Computed values

1. Pb2Si4C3Ge3 (Cm): DFT-r2SCAN mean density of states in a window of roughly ±0.4 eV centred on E_F 0.167 states/eV per atom
2. rhombohedral AgCo(112̄0) surface (#166), 5.4 Å thick film: WC work function φ 4.01 eV
3. trigonal Al₂InN₃ (#156), cadmium-for-aluminum substitution (Cd_Al) (site 2 of 4), substituted fraction x = 1/12: DFT (LDA) total spin magnetic moment of the cell 0.986 μB, largest on-site spin moment 0.446 μB
4. tetragonal AlSc₂N₃(110) surface (#139), 6.6 Å thick film: rev-vdW-DF2 computed E_g (direct) 0.856 eV
5. TaGe2 (P6222), (0001) surface, 4.5 Å film: DFT-r2SCAN mean density of states in a window of roughly ±0.2 eV centred on E_F 0.515 states/eV per atom
6. rhombohedral ZrHf₂S₆ (#148): PET-OMat-S+D3(BJ) (machine-learned potential) average volume per atom 21.6 Å³/atom
7. TiSe (Pnma), Sn substituting for Ti, 6.25% Sn: DFT-r2SCAN mean density of states in a window of roughly ±0.4 eV centred on E_F 0.560 states/eV per atom
8. Zn6SSe5 (P3m1), neutral Se vacancy (site 5 of 5), 36-atom cell, from the pure elements: PET-OMAD-S (machine-learned potential) defect formation energy 3.44 eV
9. In2AlPSb2 (P3m1), (11-20) surface, 6.5 Å film: PET-MAD-S 1.6 (machine-learned potential) surface energy γ 0.45 J/m²
10. trigonal Zn₅CdS₆ (#156), neutral zinc vacancy (V_Zn) (site 3 of 5), pure-element reservoirs, 48-atom supercell: DFT-PBEsol defect formation energy 4.05 eV
11. thiogallate-type Al₂CdSe₄, neutral aluminum vacancy (V_Al) (site 1 of 2), pure-element reservoirs, 35-atom supercell: DFT-PBEsol defect formation energy 4.09 eV
12. SiGeN2O (P21): DFT-PBE mean Si–neighbor distance (4 nearest neighbors) 1.716 angstrom, mean Ge–neighbor distance (4 nearest neighbors) 1.829 angstrom